DFT results

Formula, Space group, Theory, Result
ordered Sr2Mg0.5Zn0.5Sb0.5As1.5, Cm, HSE06, mean distance from Sb to its 2 nearest neighbours 2.902 Å; mean distance from As to its 2 nearest neighbours 2.691 Å
B4AlSb2PAs2, Imm2, r2SCAN, mean distance from Sb to its 2 nearest neighbours 2.258 Å